compound, symmetry, functional, result
MgHfPt2Al2, #164, r2SCAN, field gradient Vzz (Hf) -6.97 ×10²¹ V/m²
IrPt3Sb8, #148, r2SCAN, field gradient Vzz (Ir) -6.20 ×10²¹ V/m²; field gradient's asymmetry (Ir) 0.00; quadrupole coupling size (Ir) 122 MHz; highest NQR line (Ir) 61.2 MHz; field gradient Vzz (Pt) -5.14 ×10²¹ V/m²; field gradient's asymmetry (Pt) 0.36